Calculated properties

optB86b-vdW on r²SCAN geometries predicts that diffusion of interstitial Mg in TiAlN2 (I41/amd) (ordered phase of the alloy) (remark: not checked against measurements; a lower, disordered structure isn't counted) has an activation energy for migration in the [001] direction of 1.43 eV, a 3D migration barrier of 1.43 eV, a transition-state solution energy of Mg, highest saddle, vs. elemental bulk Mg of 9.61 eV, an energy cost of the true interstitial over the most stable form, where it replaces a host atom on its site of 1.13 eV and a diffusion barrier between interstitial sites, excluding paths that rest on a host atom's site of 0.30 eV.
optB88-vdW//rev-vdW-DF2 gives CH4 on the Al/Co-terminated (110) surface of CoAl at an initial CH3 coverage of 7.7 nm⁻² (surface cell area 0.91 nm²) (remark: the same calculation in rev-vdW-DF2 missed its lab check on clean surfaces) a chemisorption or physisorption energy (negative if bound) of -0.19 eV and a shift in adsorption energy vs. the clean surface (positive if weaker) of -0.04 eV.
r²SCAN + Kubo-Greenwood on PBEsol geometries predicts that randomly distributed substitutional Ti on Cu sites in copper (Fm-3m) (defect-to-lattice-site ratio 2.9:100, frozen ions, orientationally averaged) has a residual (zero-temperature) resistivity of 27.8 micro-ohm cm and a residual electrical resistivity normalized by defect concentration of 9.6 μΩ cm per % of sites.
G0W0@ωB97X-D3(BJ)//ωB97X-D3(BJ) gives gaseous SnClI2 (name: chlorodiiodotin) (remark: not checked against measurements) a binding energy of occupied level 13, counted from the highest, with levels of like energy grouped of 15.7 eV, a binding energy of occupied level 14, counted from the highest, with levels of like energy grouped of 16.2 eV, a binding energy of occupied level 15, counted from the highest, with levels of like energy grouped of 21.4 eV, a binding energy of occupied level 16, counted from the highest, with levels of like energy grouped of 21.8 eV and a binding energy of occupied level 17, counted from the highest, with levels of like energy grouped of 24.8 eV.
harmonic transition-state theory on RPBE//rev-vdW-DF2 predicts that the reaction Pt(CH3)2(cod)* → Pt(cyclo[CH2CH2CHCHCH2CHCHCH])(CH3)2* + H* on Pt(111) (cod: 1,5-cyclooctadiene) (remark: it probably has a faster way to split) has a log10 of the reactive uptake coefficient per gas-surface collision at T = 300 °C of -11.4.
r²SCAN+rVV10 gives one H2O molecule in amorphous Al2SiO5 (at one cell's bottleneck, in a ring of 5 Al, 3 Si and 8 O atoms, centred 1.45 Å from the nearest atom of the undisturbed glass, closest contact H to O 1.65 Å, at the transition state) (remark: a learned potential made the glass; bonds of the glass change; for the intact gas, which may also react with the glass; one of the path's saddles is unconfirmed, so the barrier may be too low; a lower path may be missing) a 7th highest harmonic vibrational wavenumber of the guest in the rigid glass of 550 1/cm and a 8th highest harmonic vibrational wavenumber of the guest in the rigid glass of 300 1/cm.
HSE06 (partly with r²SCAN force constants) + T-matrix and Boltzmann transport predicts that Ti on C's site in 4H-SiC (P63mc) (4H polytype, hexagonal (h) C site, charge +1, 1 unpaired electron, Ti relaxed off the site, like an interstitial beside a vacancy, no free-carrier scattering, 1e20 defects/cm³, 300 K, relaxation-time approximation) (remark: the same calculation in r2SCAN missed its lab check on dopants that give free carriers; the defect's scattering is probably a little low; leaves out scattering by the defect's spin or reorientation; from a small supercell, whose images affect the defect strongly) has a vibrational frequency below which modes carry 50% of the phonon heat flux of 2.4 THz and a cutoff phonon mean free path for 50% accumulation of κ_lat of 2200 nm.
r2SCAN meta-GGA gives a Zn atom (with a share of the trapped electrons; neighbours O at 1.79, 1.83 and 2.50 Å; nearest metal Zn at 2.81 Å; 2.21 Å from the defect) at an O vacancy (charge 0; the missing O was bonded to 1 Ga and 2 Zn; nearest metals Ga at 1.5 Å, Zn at 1.5 Å, Zn at 2.2 Å, Zn at 3.2 Å and Zn at 3.6 Å) in non-crystalline Ga-Zn oxide of metal composition Ga:Zn = 1:5 (remark: a learned potential made the glass) an increase in s-electron count within the atomic sphere relative to the same atom without the defect of 0.08.
LC-ωPBE-D3(BJ)/SMD//B3LYP-D4 gives the breaking of the germanium–germanium bond in Ge(GeH3)2(OH)-GeH3 (a molecular model of germanium) by the OH⁻ anion with the N(CH3)4⁺ cation in water (3 extra explicit H2O, [preassociated etchant] = 1 M, direct route, no adduct) (remark: this method missed its lab check; ωB97M-V's barriers for Ge and SiGe are far above those from measured etch rates) a Gibbs free energy barrier at 25 °C (largest rise from the reactants or any preceding minimum) of 82.1 kJ/mol and a log10 of the pseudo-first-order Eyring rate constant per bond in s⁻¹ at 25 °C and 1 mol/L preassociated etchant of -1.6.
r2SCAN meta-GGA gives interstitial Li in α-NbO2 (I41/a) a minimum Li–O interatomic distance in charge state +1 of 1.85 angstrom.
r²SCAN ΔSCF predicts that Y incorporated on the Ge sublattice (Y_Ge) in hexagonal germania (charge -1, atom: Ge with 4 O at 1.70 to 1.78 Å, 3.4 Å from the defect) (remark: such values missed their lab check) has a ΔBE(Ge 2p) vs. defect-free bulk of -1.10 eV, an initial-state term of ΔEB(Ge 2p) (defective minus perfect crystal) of -1.08 eV and a ΔEB(Ge 2p) due to final-state effects (vs. the pristine host) of -0.02 eV.
PBEsol on rescaled r²SCAN geometries gives an extra Cl atom in amorphous TiSi (in one cell, at the highest saddle of the easiest endless path, with nearby atoms Ti 2.18, Ti 2.24, Ti 2.35 Å away, without zero-point energy) (remark: not checked against measurements; a site's energy may be too low, if the glass itself settled; a most stable site has a host atom moved to another place, and a lower one may have been missed; one hop may have a higher saddle; for H in metallic glasses such barriers are mostly above the measured ones; a learned potential made the glass) an activation barrier for diffusion of 2.93 eV.